DFT results

Within PBEsol+SOC, V₂GaC (R3̄m, no. 166) (remark: doubtful: it includes the strain energy of another functional's geometry) is found to have a formation enthalpy of -0.53 eV atom⁻¹.

Within GGA-PBEsol, Na₃BrI₂ (P1, no. 1) (P1 chemical order, 50% hetero-pairs) is found to have a formation enthalpy of -1.41 eV atom⁻¹.

TaMo₂PtSe₈ (P2/m, no. 10) was studied in HSE (remark: doubtful: it includes the strain energy of another functional's geometry), where its formation enthalpy equals -0.46 eV atom⁻¹.

Within GGA-PBEsol, TiMoNbO₆ (P3̄1c, no. 163) (remark: not the ground state) is found to have a formation enthalpy of -2.51 eV atom⁻¹.

Mn₂CoSn₃ (Cmmm, no. 65) was studied in AM05 (remark: doubtful: it includes the strain energy of another functional's geometry), where its formation enthalpy equals -0.02 eV atom⁻¹.

WMoPt2 (P4/mmm) was studied in DFT-LDA, where its formation enthalpy equals -0.26 eV atom⁻¹.

Within MS0, K₃In₂Br₅ (I4/mmm, no. 139) (remark: doubtful: it includes the strain energy of another functional's geometry) is found to have a formation enthalpy of -1.44 eV atom⁻¹.

Within HSE, Ru₅Au (P4/mmm, no. 123) is found to have a formation enthalpy of 0.26 eV atom⁻¹.

Ga4BSbAs4 (Imm2) was studied in SCAN+rVV10 (remark: doubtful: it includes the strain energy of another functional's geometry), where its formation enthalpy equals -0.14 eV atom⁻¹.

Within WC, Ti2FeIr2PdZn2 (P-4m2) (remark: doubtful: it includes the strain energy of another functional's geometry) is found to have a formation enthalpy of -0.58 eV atom⁻¹.

Within MACE-MPA-0 (machine-learned potential), Sr₂Ga₂Bi (Cmmm, no. 65) is found to have a formation enthalpy of -0.56 eV atom⁻¹.

Within DFT-LDA, CsSnF₃ (R3c, no. 161) (remark: doubtful: it includes the strain energy of another functional's geometry) is found to have a formation enthalpy of -2.65 eV atom⁻¹.

Within HSE, ScAu4Sn (F-43m) (remark: doubtful: it includes the strain energy of another functional's geometry) is found to have a formation enthalpy of -0.26 eV atom⁻¹.

Cd4ZnS5 (I-4m2) was studied in PET-MAD-S 1.6 (machine-learned potential), where its formation enthalpy equals -0.86 eV atom⁻¹.

Ca5Ga2N4 (Cmce) was studied in HSE (remark: doubtful: it includes the strain energy of another functional's geometry), where its formation enthalpy equals -0.77 eV atom⁻¹.

Within PET-MAD-S 1.6 (machine-learned potential), MgZnLa2Al2 (Immm) is found to have a formation enthalpy of -0.35 eV atom⁻¹.

Within rMS-RPBEl, Ti7AlN2 (Fm-3m) is found to have a formation enthalpy of -0.81 eV atom⁻¹.

Within HSE, Ni₂GeSe₄ (Fd3̄m, no. 227) (remark: doubtful: the run may have ended in a false, metastable or unconverged electronic or spin state) is found to have a formation enthalpy of -0.21 eV atom⁻¹.

Sr₂Ca₃Ni₂ (C2/m, no. 12) was studied in HSE, where its formation enthalpy equals 0.02 eV atom⁻¹.

As2OS2 (P4/nmm) was studied in rVV10, where its formation enthalpy equals -0.42 eV atom⁻¹.

In₂F₃ (C2/m, no. 12) was studied in vdW-DF (remark: doubtful: it includes the strain energy of another functional's geometry), where its formation enthalpy equals -2.18 eV atom⁻¹.

CdHg₂Te₃ (F222, no. 22) was studied in DFT-LDA (remark: doubtful: it includes the strain energy of another functional's geometry), where its formation enthalpy equals -0.05 eV atom⁻¹.

Within GGA-PBEsol, NaInAs (C2/m) is found to have a formation enthalpy of -0.32 eV atom⁻¹.

Sr₂Cd₃ZnGa₄ (P4̄m2, no. 115) was studied in GGA-PBEsol, where its formation enthalpy equals -0.32 eV atom⁻¹.